Simulation summary

orthorhombic Fe₆Co₅Ir (space group Immm, No. 71); r2SCAN; mean atomic volume: 11.9 A^3/atom